Computed values

Co-Cu-Al compound CoCu$_2$Al$_8$ in C2/m; DFT (r2SCAN); minimum cobalt–aluminum bond distance d$_{min}$ 2.36 Å; minimum copper–aluminum bond distance d$_{min}$ 2.52 Å
AlVO$_4$ (aluminum vanadium oxide) in P$\bar{1}$; DFT (r2SCAN); m$_h$* (9° from b) 3.6 m_0; m$_h$* (21° from c*) 7.2 m_0; hole effective mass m$_h$* at 29° from [100] 14 m_0